Calculated properties

| crystal | space group | theory | remark | result |
|---|---|---|---|---|
| Ti2Ag5 | I4/mmm, No. 139 | EAM (force field) | - | shear modulus (Hill average) 29.51 GPa; Young's modulus (Hill average) 80.48 GPa; elastic constant C11 150.1 GPa; elastic constant C12 55.08 GPa; elastic constant C13 89.05 GPa; elastic constant C33 119.8 GPa |
| In4NPAs2 | Pmm2 | GFN1-xTB (tight binding) | - | shear modulus (Hill average) 10.83 GPa; Young's modulus (Hill average) 30.55 GPa; Poisson's ratio (Hill average) 0.410; Vickers hardness (empirical estimate) 1.636 GPa; longitudinal speed of sound in a polycrystal 3.549 km/s; transverse speed of sound in a polycrystal 1.387 km/s |
| InAlSb2 | P3m1, No. 156 | MACE-MPA-0 (machine-learned potential) | - | shear modulus (Hill average) 20.38 GPa; Young's modulus (Hill average) 53.00 GPa; elastic constant C11 71.12 GPa; elastic constant C12 34.31 GPa; elastic constant C13 24.66 GPa; elastic constant C33 89.06 GPa |
| Cm3CdO4 | Pm-3m, No. 221 | PBEsol | not the ground state | shear modulus (Hill average) 47.65 GPa; Young's modulus (Hill average) 127.5 GPa; highest zone-centre vibration of the computed cell 333.9 cm⁻¹; largest spin moment on one atom 6.195 μB; energy of mixing from CmO and CdO in the Fm-3m structure 38.54 meV/atom; Poisson's ratio (Hill average) 0.338 |
| SrNiAs2 | Cmcm, No. 63 | MACE-MPA-0 (machine-learned potential) | - | shear modulus (Hill average) 30.16 GPa; Young's modulus (Hill average) 79.23 GPa; Poisson's ratio (Hill average) 0.313; longitudinal speed of sound in a polycrystal 4.283 km/s; transverse speed of sound in a polycrystal 2.233 km/s; elastic Debye temperature 272.6 K |
| Fe3CoNi3 | R3m, No. 160 | MEAM (force field) | - | shear modulus (Hill average) 69.39 GPa; Young's modulus (Hill average) 185.6 GPa; elastic constant C11 309.0 GPa; elastic constant C12 141.0 GPa; elastic constant C13 125.7 GPa; elastic constant C33 309.6 GPa |
| Y6RuRh5 | Cmmm, No. 65 | PET-OMat-S (machine-learned potential) | - | shear modulus (Hill average) 43.38 GPa; Young's modulus (Hill average) 114.8 GPa; Poisson's ratio (Hill average) 0.323; longitudinal speed of sound in a polycrystal 4.576 km/s; transverse speed of sound in a polycrystal 2.341 km/s; elastic Debye temperature 287.2 K |
| Zr3Te | P4/mmm, No. 123 | SevenNet-0 (machine-learned potential) | - | shear modulus (Hill average) 38.71 GPa; Young's modulus (Hill average) 103.8 GPa; elastic constant C11 169.4 GPa; elastic constant C12 79.09 GPa; elastic constant C13 86.90 GPa; elastic constant C33 136.6 GPa |